formula & space group & system & theory & remark & result \\
\hline
In5GaTeSe5 & Cm & sheet, 2 layers & HSE06+D3 & doubtful & ionisation energy 5.91 eV \\
orthorhombic K$_{2}$SiAsP & Ima2, orthorhombic & - & PBEsol & - & m$_{e}$* 0.77 m₀ \\